| Crystal | System | Theory | Remark | Result |
|---|---|---|---|---|
| amorphous phase of In-Ga-Zn-O with 3:1:1 cation stoichiometry | O atom (bonded to 2 In and 1 Zn; 3.55 Å from the defect) at interstitial H (charge +1; as a hydroxyl; nearest metals Ga at 2.4 Å, Zn at 2.4 Å, Zn at 2.7 Å, In at 3.0 Å and In at 3.2 Å) | r2SCAN meta-GGA | not checked against measurements; a learned potential made the glass; without the cell's charged background, about 0.2 eV higher per unit of positive charge; with the core hole its sign may differ | initial-state O 1s core-level binding energy shift relative to the O average in the defect-free film -0.04 eV; O 1s binding energy shift without final-state effects, relative to the same atom in the absence of the defect 0.30 eV |
| a-SiOₓ (x = 1.5, Si44O66 model) | reaction Si-O + HCl → Si-Cl + H-O of one molecule with one Si-O bond, at one 1.66 Å bond picked for a low transition state, with the attacked Si bonded to 2 O and 2 Si, and the leaving O to 2 Si at an angle of 145° to the bond, with the molecule beside it, before it reacts | r2SCAN+rVV10 | the glass is a bond-switching model | Si(attacked)–O(leaving) distance 1.69 angstrom; distance from the molecule-derived Cl to the attacked Si site 3.45 angstrom; internuclear distance r from the transferred H to the Cl of the attacking molecule 1.30 angstrom; d(O_leaving–H_transferred) 1.81 angstrom |